Computed values

When VO$_{5}$As in P4/n, No. 85 is calculated with r2SCAN meta-GGA, the shear modulus is 38 GPa and the Young's modulus is 85 GPa.
We ran r2SCAN meta-GGA on InHg$_{2}$Ag$_{3}$ in P$\bar{3}$m1, No. 164 and found that its formation energy is 0.0 eV/atom.
When a (0001)-oriented surface of CoRe in P$\bar{6}$m2, No. 187 is calculated with r2SCAN meta-GGA, the surface energy is 2.7 J/m2.
When a (001)-oriented surface of Sn$_{3}$GeS$_{8}$ in P2/m, No. 10 is calculated with band alignment in G0W0 (on r2SCAN's bands), the ionisation energy by G0W0 at the most stable face is 7.64 eV and the electron affinity by G0W0 is 5.33 eV.
When La$_{4}$Si$_{2}$PO$_{8}$Cl in P2$_{1}$, No. 4 is calculated with HSE06 hybrid DFT, the calculated least direct gap is 2.89 eV and the calculated band gap with spin-orbit coupling is 2.84 eV.
When SnZr$_{2}$ in Pnma, No. 62 (no spin) is calculated with r2SCAN meta-GGA, the volume is 22 Å³/atom.
When the (210) surface of ZrCuGe in Pnma is calculated with r2SCAN meta-GGA, the work function is 4.2 eV.
When Mn2Ge3O8 in P4332 is calculated with HSE06 hybrid DFT, the largest atomic moment is 4.07 μB, the magnetisation is 0.00 T and the lead of parallel spins over the best other order is -29 meV per magnetic atom.